Simulation summary

fully OH- and H-capped AlN(10-10), with one OH atop each uppermost Al and one H atop each uppermost N, etch step *NH + HF(g) → F (on 1 Al) + *NH-H (HF splitting its H-F bond), in-plane supercell area: 0.93 nm2 by transition-state theory on HSE06-D3(BJ)//r2SCAN+rVV10 (remark: not checked against measurements; the surface is metastable, as it has a lower form) -> log10 of the rate per empty site in s⁻¹ for gas-phase reactant at 1 Torr crossing the barrier at 250 °C -9.6, log10 of the rate per empty site in s⁻¹ for gas-phase reactant at 1 Torr crossing the barrier at 600 °C -4.9, log10(k/s⁻¹) from the adsorbed state at 25 °C -19.6, log10(k/s⁻¹) from the adsorbed state at 250 °C -6.0, log10(k/s⁻¹) from the adsorbed state at 600 °C 1.3
uncovered (110) surface of SnO2 with the rutile structure, ordered monolayer of the phosphonic acid C11H25O4P (R-PO(OH)2 → RPO3H* + H*, R = 11-hydroxyundecyl, H* on a surface anion), 4.66 molecules/nm², 2 per cell by rev-vdW-DF2 (remark: this kind of calculation missed its lab check; sensitive to the slab's thickness; not every molecule is bonded to the surface; a proton has passed between the heads, so the equation gives their average form) -> height of the monolayer's topmost atom above that of the uncoated surface, excluding hydrogen atoms 15.0 Å
Mg at the Σ9 (221)[1-10] symmetric tilt grain boundary in fcc Rh, substituting for Rh, 4.62 solute atoms per nm² by r2SCAN -> shortest Mg–Rh interatomic distance 2.68 Å, min. Mg-Mg interatomic distance, d_min 2.69 Å, magnesium solute charge by Bader partitioning 1.59 e, dilation normal to the GB plane relative to the clean GB 0.04 Å
W in Im-3m, ordered substitutional alloy with S occupying 1/16 of the W sites, P4mm W15S cell, zero net charge, [100] tensile loading, transverse and shear stresses relaxed by PBEsol (remark: not checked against measurements; the cell distorts with no load, and only one orientation of that was followed; earlier instabilities weren't tested) -> theoretical tensile strength, taken at the first true-stress peak 22.8 GPa, engineering tensile strain at peak stress 11.2 %, solute-induced relative change in the host's ideal strength in tension -23.4 %